DFT results

| compound | functional | remark | E_form [eV atom⁻¹] | experimental value |
|---|---|---|---|---|
| montroydite (mercury(II) oxide) | LDA | doubtful: it includes the strain energy of another functional's geometry | -0.52 | formation enthalpy -90.46 kJ/mol (yellow, 298 K) |